La2VAlO6 (No. 123) by LAK (remark: doubtful: it includes the strain energy of another functional's geometry) => ΔH_f -3.5 eV/atom
NaAgC2N2 (No. 166) by LDA => theoretical band gap 1.8 eV